Simulation summary

La$_{24}$MgAl$_{7}$O$_{48}$ (Cm, no. 8); HSE (remark: the magnetic order is undecided); total magnetic moment per atom 0.01 μ_B/atom
Sr$_{2}$ZnS$_{3}$ (Pnma, no. 62); r²SCAN; total magnetic moment per atom 0.00 μ_B/atom
PrAuTe$_{2}$ (Pbcm, no. 57); r²SCAN+rVV10 (remark: 4f moments left out); total magnetic moment per atom 0.00 μ_B/atom
SrAuIn$_{2}$ (Cmcm, no. 63); r²SCAN; total magnetic moment per atom 0.00 μ_B/atom
FeCo$_{3}$Ni$_{3}$ (R3m, no. 160); r²SCAN; total magnetic moment per atom 1.49 μ_B/atom
V$_{2}$MoRu (Fm$\bar{3}$m, no. 225); r²SCAN+rVV10; total magnetic moment per atom 0.00 μ_B/atom
Hf5Re4Cu (P4/mmm); r²SCAN; total magnetic moment per atom 0.00 μ_B/atom
Al$_{15}$Ge$_{16}$O$_{45}$(BO$_{3}$) (P3, no. 143); r²SCAN; total magnetic moment per atom 0.00 μ_B/atom
Hf$_{5}$Ir$_{3}$ (P6$_{1}$22, no. 178); r²SCAN; total magnetic moment per atom 0.00 μ_B/atom
CrP$_{2}$ (chromium diphosphide) (C2/m, no. 12); r²SCAN; total magnetic moment per atom 0.00 μ_B/atom
Bi2O2Se (I4/mmm); optB86b-vdW; total magnetic moment per atom 0.00 μ_B/atom
Mn2Ga3 (I4/mmm); r²SCAN; total magnetic moment per atom 0.00 μ_B/atom
Zn$_{8}$Al$_{15}$MoO$_{32}$ (R$\bar{3}$m, no. 166); r²SCANh (remark: the magnetic order is undecided); total magnetic moment per atom 0.05 μ_B/atom
Ta2RhH2 (I4/mmm); r²SCAN; total magnetic moment per atom 0.00 μ_B/atom
SrLaAlO$_{4}$ (lanthanum strontium aluminate) (I4mm, no. 107); r²SCAN; total magnetic moment per atom 0.00 μ_B/atom
LiPdZn4 (Cmcm); r²SCAN+rVV10; total magnetic moment per atom 0.00 μ_B/atom
SrHf15Si16 (Cm); r²SCAN; total magnetic moment per atom 0.00 μ_B/atom
Y$_{16}$Bi$_{15}$CuO$_{48}$ (P1, no. 1); r²SCAN (remark: the magnetic order is undecided); total magnetic moment per atom 0.03 μ_B/atom
BaAg$_{8}$Cd$_{3}$Zn$_{12}$Ga$_{8}$S$_{32}$ (P1, no. 1); r²SCANh; total magnetic moment per atom 0.00 μ_B/atom
Zr$_{2}$PdGa$_{3}$ (Cm, no. 8); r²SCAN; total magnetic moment per atom 0.00 μ_B/atom
Ag$_{8}$Cd$_{4}$Ge$_{3}$NbTe$_{12}$Se$_{4}$ (Cm, no. 8); r²SCAN+rVV10 (remark: the magnetic order is undecided); total magnetic moment per atom 0.03 μ_B/atom
ZrOs (Pm$\bar{3}$m, no. 221); r²SCAN; total magnetic moment per atom 0.00 μ_B/atom
rock-salt cadmium(II) selenide; r²SCAN; total magnetic moment per atom 0.00 μ_B/atom
SbB$_{3}$O$_{6}$ (C2, no. 5); r²SCAN+rVV10; total magnetic moment per atom 0.00 μ_B/atom